Task: estimate the DFT (LDA) result for Ir₄P₃N₅ (P1, No. 1).
Answer: alloy formation enthalpy from the P21/c parent compounds IrN₂ and IrP₂ 105.0 meV/atom